DFT results

[r2SCAN shifted to the HSE06 gap] chalcopyrite CuInS2 in I-42d: index of refraction at 589 nm for light polarized perpendicular to the c-axis = 2.88, nc(589 nm) = 2.81; vs experiment: refractive index 2.7907 (at 900 nm, in the basal plane), refractive index 2.7713 (at 900 nm, along c)
[r²SCAN] RhPtGaAl in P4mm: real part ε1 of the complex permittivity for 633 nm light = -4.3, imaginary dielectric function ε2(633 nm) = 9.0
[r²SCAN] BeCdSn2P4 in I-4: calculated V(∂Eg^dir/∂V) = -2.97 eV, B = 71.7 GPa
[r2SCAN+U] FeSb3(PO4)4 in Pm: Fe-projected spin moment magnitude from a calculation with spin-orbit coupling = 3.90 μ_B